Computed values

Compound & Case & Method & Remark & ¹¹⁵In hyperfine tensor average (A$_{xx}$ + A$_{yy}$ + A$_{zz}$)/3 [MHz] & ¹¹⁵In A-tensor principal value (smallest by absolute value) [MHz] & ¹¹⁵In A-tensor principal value (middle by absolute value) [MHz] & A$_{max}$(¹¹⁵In) (hyperfine principal value of largest magnitude) [MHz] \\
\hline
underdense amorphous InGaZnO$_4$ of density 5.24 g/cm³ & In atom (neighbours O at 2.05, 2.05, 2.10 and 2.10 Å; nearest metal Zn at 3.24 Å; 3.48 Å from the defect) at interstitial H (charge 0; as H on metal; nearest metals In at 2.3 Å, Ga at 3.1 Å, In at 3.1 Å, Zn at 3.2 Å and In at 3.2 Å) & r2SCAN meta-GGA & a learned potential made the glass; this method's Ga and In couplings were 30 to 70% too small in two measured radicals; the isotropic part lacks core polarization; this form is never the stable one in HSE06 & -24.0 & -23.4 & -23.9 & -24.6 \\